Simulation summary

Ba2Ga7Sn [P-4m2], neutral Ba vacancy, 30-atom cell, from the pure elements | vdW-DF-cx (remark: doubtful: it includes the strain energy of another functional's geometry) | formation enthalpy 3.4 eV
Y$_2$Pt$_3$CuGe$_4$ [P$\bar{4}$m2], Y$_{Pt}$ (q = 0) (5-fold site), 30-atom cell, μ$_i$ = μ$_i$(pure element) | DFT-r2SCAN | formation enthalpy 2.9 eV
SrMgCu$_2$ [P6$_3$/mmc], Mg$_{Cu}$ (q = 0), 32-atom cell, μ$_i$ = μ$_i$(pure element) | SG4 (remark: doubtful: it includes the strain energy of another functional's geometry) | formation enthalpy 0.3 eV
Hf3Rh2PdAl3 [P31m], neutral Al-on-Rh antisite, 27-atom cell, from the pure elements | DFT-PBEsol | formation enthalpy 1.5 eV
RuCuZn$_2$ [C2/m], O$_{i}$ (q = 0), 36-atom cell, μ$_i$ = μ$_i$(pure element) | BEEF-vdW (remark: doubtful: it includes the strain energy of another functional's geometry) | formation enthalpy 0.2 eV
Al [P31m], V$_{Al}$ (q = 0) (site 3 of 4), 54-atom cell, μ$_i$ = μ$_i$(pure element) | PET-MAD-S 1.6 (machine-learned potential) | formation enthalpy 0.6 eV
Bi$_2$O$_2$BrI, V$_{Bi}$ (q = 0) (site 1 of 2) in a sheet, 24-atom cell, μ$_i$ = μ$_i$(pure element) | DFT-PBEsol (remark: doubtful) | formation enthalpy 5.7 eV
CdSb6S8I4 [P-1], neutral Cd-on-I antisite (3-fold site), 38-atom cell, from the pure elements | MS1 (remark: doubtful: it includes the strain energy of another functional's geometry) | formation enthalpy 2.1 eV
Sc$_3$InAl$_2$N$_6$ [Pmmm], Sc$_{In}$ (q = 0), 48-atom cell, μ$_i$ = μ$_i$(pure element) | vdW-DF3-opt1 (remark: doubtful: it includes the strain energy of another functional's geometry) | formation enthalpy -5.1 eV
GaAlAs$_2$ [P3m1], V$_{As}$ (q = 0) (site 5 of 6), 48-atom cell, μ$_i$ = μ$_i$(pure element) | PET-OMat-S (machine-learned potential) | formation enthalpy 3.7 eV
TiHf$_5$NbC$_7$ [Cm], Nb$_{Hf}$ (q = 0) (site 5 of 5), 42-atom cell, μ$_i$ = μ$_i$(pure element) | OFR2 (remark: doubtful: it includes the strain energy of another functional's geometry) | formation enthalpy 0.6 eV
CsNa$_2$Bi [Pmmn], V$_{Na}$ (q = 0), 32-atom cell, μ$_i$ = μ$_i$(pure element) | DFT-r2SCAN | formation enthalpy 1.2 eV